Calculated properties

Calculations on cobalt ruthenium silicide (CoRu<sub>4</sub>Si) [P4/mmm] with r2SCAN+DMFT at 600 K with a fixed double counting, paramagnetic, with an assumed rate for phonons (remark: with mostly assumed scattering) yield a ρ(T = 600 K) calculated within DMFT of 29 μΩ·cm.
With r2SCAN+DMFT at 600 K with a fixed double counting, paramagnetic, with an assumed rate for phonons, we obtain for Mn<sub>17</sub>Fe<sub>12</sub> intermetallic [I-43m] a ρ(T = 600 K) calculated within DMFT of 126 μΩ·cm and a paramagnetic-state thermoelectric power at 600 K from dynamical mean-field theory of -5 μV K⁻¹.